Mg2SeS in R-3m / r²SCAN+rVV10 / formation enthalpy -1.6 eV per atom
U2CP in R-3m / r2SCAN meta-GGA / formation enthalpy -0.7 eV per atom